Calculated properties

| Formula | Space group | Theory | Average distance from the S site to its 6 nearest neighbors [Å] |
|---|---|---|---|
| Mg3Zn2S5 | C2/m, monoclinic | PBEsol | 2.560 |
| SnGe2S3 | Cm, monoclinic | PBEsol | 2.765 |